Calculated properties

MgYAuGa (space group F-43m) | WC (remark: doubtful) | electronic density of states near the Fermi level (within about 0.2 eV): 0.335 states/eV per atom | average v_F: 8.342 10⁵ m/s
Zr4NiCu (space group Cmmm) | HSE06 | electronic density of states near the Fermi level (within about 0.2 eV): 0.470 states/eV per atom
Mn2FeIn (space group P4/mmm) | HSE06 (remark: doubtful: this method may have relaxed the cell to another structure than the given one) | electronic density of states near the Fermi level (within about 0.2 eV): 0.271 states/eV per atom | spin polarization around the Fermi energy: -11.11 % | shear modulus (VRH average): 49.97 GPa | isotropic Young's modulus in the Voigt–Reuss–Hill (VRH) scheme: 124.6 GPa | elastic stiffness constant C11: 126.4 GPa | elastic stiffness constant C12: 45.45 GPa
V2PdCuS4 (space group P-3m1) | PBEsol | electronic density of states near the Fermi level (within about 0.2 eV): 0.365 states/eV per atom | shear modulus (VRH average): 53.51 GPa | isotropic Young's modulus in the Voigt–Reuss–Hill (VRH) scheme: 140.1 GPa | elastic stiffness constant C11: 177.8 GPa | elastic stiffness constant C12: 48.14 GPa | elastic stiffness constant C13: 73.29 GPa